Computed values

compound; space group; case; theory; remark; result
gas-phase reaction SiCl3CH3 → SiCl2CH2 + HCl; -; -; r2SCAN+rVV10//PBE0-D3(BJ); -; reaction enthalpy at 298 K 346.6 kJ mol⁻¹
tBuNH2 adsorbed on α-cristobalite SiO2(101) with 2.4 OSiMe3 and 2.4 OH per nm²; -; coverage 0.61 per nm², intact; HSE06-D3//r2SCAN+rVV10; "not checked against measurements; distant slab atoms move, so it may depend on the cell's size; one of several forms of this termination"; ΔE_ads (negative means binding) -0.70 eV
F on O's site in amorphous In-Zn oxide (In:Zn = 1:5); -; at an O site originally bonded to Zn at 1.94 Å, In at 2.09 Å, In at 2.25 Å, Fermi level at the conduction band minimum, against ½F2 and ½O2; DFT-HSE06; "a learned potential made the glass; not checked against measurements; one site in one model; may include the glass's own relaxation; includes a lasting rearrangement of the glass"; E_form, charge state -1 0.86 eV
the reaction acac* → CH3C(O)CHC(CH2)O* + H* on Ru(10-15); -; acac: acetylacetonate; RPBE//rev-vdW-DF2; -; reaction barrier measured from the adsorbed reactant 0.85 eV
perovskite-type BaTiO3 in which zirconium replaces 2 of the titanium atoms in 8 formula units; -; one quasi-random cell, stress-free, space group Cm, pseudocubic axes a ≤ b ≤ c; DFT-PBEsol; "not checked against measurements; includes local shifts around the defects"; "mean polar displacement Δ_Ti along a 0.078 Å; avg. Ti polar shift ∥ b 0.078 Å; mean Ti polar displacement ⟨uc⟩ 0.179 Å"
reaction Ti(N(CH3)2)2(NH)* → Ti(HN(CH3)2)(N(CH3)2)N* on N/Ti-terminated TiN(100); -; -; optB88-vdW//rev-vdW-DF2; the same calculation in rev-vdW-DF2 missed its lab check; reaction barrier measured from the adsorbed reactant 1.87 eV
reaction Si(CH3)(N(C(CH3)(NCH3))(CH3))* → SiN(C(CH3)(NCH3))(CH3)* + CH3* on Co(0001); -; -; harmonic transition-state theory on optB88-vdW//rev-vdW-DF2; the same calculation in rev-vdW-DF2 missed its lab check on barriers; "log₁₀ of the forward rate constant kf (s⁻¹) at 200 °C -0.3; log₁₀ of the forward rate constant kf (s⁻¹) at 300 °C 2.1; log₁₀ of the forward rate constant kf (s⁻¹) at 400 °C 3.7; log10 of the backward rate constant in site⁻¹ s⁻¹ at 300 °C and unit coverages 5.7"
gaseous GeH2(iBu); -; name: dihydrido(isobutyl)germanium; binary-encounter-Bethe (BEB) theory on Hartree-Fock orbitals with an ωB97M-V threshold; not checked against measurements; "8 eV total electron ionisation (EI) cross-section 0.0363 Å²; 10 eV total electron ionisation (EI) cross-section 0.411 Å²; 12 eV total electron ionisation (EI) cross-section 0.828 Å²; 15 eV total electron ionisation (EI) cross-section 2.31 Å²; 20 eV total electron ionisation (EI) cross-section 5.70 Å²; 30 eV total electron ionisation (EI) cross-section 10.6 Å²"
Ta4N5; I4/m; Ag on N's site, the lowest of the inequivalent sites, rich limits set by the pure elements or spontaneous vacancies, ignoring other compounds; DFT-r2SCAN; not checked against measurements; "Ag impurity formation energy in the Ta-rich limit, referenced to bulk Ag 2.90 eV; Ag impurity formation energy in the N-rich limit, referenced to bulk Ag 4.46 eV"
bare W(110); -; "C atom (in C8H23N4Ti; bonded to 2 H and N, and to 3 W of the surface; one of 2 alike) of reacted Ti(NMe2)4 (split into C8H23N4Ti (on W) and H (on W)), coverage 0.88 per nm²"; r2SCAN+rVV10; other products may be lower; "min. C-H bond distance 1.11 Å; largest bond length d(C–H) 1.13 Å; internuclear distance of the carbon-nitrogen bond 1.44 Å; shortest C–W bond length to the surface 2.27 Å; largest C(adsorbate)–W(surface) bond distance 2.59 Å; vertical distance above the highest heavy atom of the adsorbate-free surface 1.8 Å"
AlMe3 adsorbed on bare tetragonal W2N(001), of the β-Mo2N type; -; coverage 0.68 per nm², intact; r2SCAN+rVV10; "this method missed its lab check; counts from the monomer, though the vapour can be largely dimers; the surface is metastable, as it has a lower form"; ΔE_ads (negative means binding) -3.10 eV
an O vacancy near the interface of monoclinic HfO2(001) on amorphous SiO2; -; 6.0 Å into the amorphous SiO2 from interface 1, total charge +1, reaction: Si-H-Si → Si-Si + H on a nearby anion; DFT-HSE06; "one path at one site in one model; not checked against measurements"; "forward energy barrier 2.00 eV; barrier height for the reverse reaction 1.43 eV; reaction energy 0.57 eV"
an O vacancy with added F near the interface of amorphous HfO2 on amorphous Al2O3; -; 0.1 Å into the amorphous Al2O3 from interface 1; DFT-HSE06; one site in one model; "total spin moment in charge state +1 0.00 μB; length of the shortest bond formed by the F atom, with Al, charge state +1 1.909 Å; IAO charge of the F atom, charge state +1 -0.49 e"
a regular Al-O bond near the interface of amorphous Al2O3 on amorphous InGaZn4O7; -; 0.9 Å into the amorphous Al2O3 from interface 1, total charge 0, reaction: Al-O + H2 → Al-H + H-O; HISS + transition-state theory with a kT/h prefactor; "one path at one site in one model; not checked against measurements"; "log10(k_reverse [s⁻¹]) at 125 °C, incl. ZPE 7.8; log10(k_reverse [s⁻¹]) at 400 °C, incl. ZPE 10.1"
a shorted capacitor of wurtzite Al0.67Sc0.33N (0001) on Pt(111) and under Al(111); -; 8 cation planes thick, ordered alloy with zigzag chains of the rarer cation, fcc Pt and fcc Al strained to fit the film, abrupt single-domain model, polarized toward the top interface; PBEsol on r2SCAN+rVV10 geometries; the same calculation in HSE06 missed its lab check; "electron barrier Φe at the interface with negative bound polarization charge 1.43 eV; Φn (P pointing toward the interface) 0.74 eV; hole barrier height for polarization directed away from the interface 1.19 eV; hole Schottky barrier height with polarization pointing toward the interface 1.88 eV"
gaseous Ti(NMe2)3(O2CH); -; -; PBE0-D3(BJ); -; "shortest centre–ligand Ti–N bond length 1.869 Å; maximum Ti-N distance between the central atom and its ligands 1.893 Å; shortest centre–ligand Ti–O bond length 2.135 Å; maximum Ti-O distance between the central atom and its ligands 2.232 Å; partial charge on the central Ti from IAO population analysis 1.35 e; q_Bader(Ti), central atom 2.14 e"